DFT results

CaLuMg6 in P-6m2 by MACE-MPA-0 (machine-learned potential) → bulk modulus B0 36 GPa
CdSZr3 in Cmcm by r2SCAN → bulk modulus B0 114 GPa
AlIn5P3Sb3 in P3m1 by optPBE-vdW → bulk modulus B0 46 GPa
cadmium(II) sulfide in R-3m by r²SCAN+D3(BJ) → bulk modulus B0 34 GPa; vs measured: CdS (P63mc): bulk modulus = 62 GPa